Calculated properties

transition-state theory on optB88-vdW//r2SCAN+rVV10 predicts that H2 adsorbed on TiN(111), with a full layer of O in the places of the next N, and H on one O in three, carrying the product of O-H* + CoCp2 → O-Co(C5H5)* + CpH (0.93 nm² cell) (remark: not checked against measurements; the precursor's own reaction is doubtful) has a Arrhenius activation energy of molecular desorption (250 °C) of 0.04 eV, a log10 of the rate constant of molecular desorption in s⁻¹ (150 °C) of 12.2, a log10 of the rate constant of molecular desorption in s⁻¹ (250 °C) of 12.3, a log10 of the rate constant of molecular desorption in s⁻¹ (350 °C) of 12.3 and a log10 of the rate constant of molecular desorption in s⁻¹ (450 °C) of 12.4.

r2SCAN+rVV10 predicts that H2O adsorbed on a full inhibitor layer of octylphosphonic acid (bound by OctPO3H2 → PC8H18O3* + ½ H2; 5.4 per nm²) on bare (111) face of copper (1.48 nm² cell) (remark: includes a rearrangement of the surface) has a change in the cell's dipole moment on adsorption (positive if its positive end points outward) of 0.09 e Å, a change in work function on adsorption of -0.11 eV, a zero-point correction to the adsorption energy of 0.14 eV and a harmonic entropy of adsorption (250 °C, 1 bar) of -162 J/(mol K).